MgO (space group Fm-3m, cubic), pair made of a B substitutional on Mg and a Sc substitutional on Mg (B_Mg–Sc_Mg), charge +2, Cs symmetry
functional: HSE06 at r2SCAN's lattice
interatomic distance d_B–O from the defect B, averaged over 3 adjacent O atoms: 1.401 Å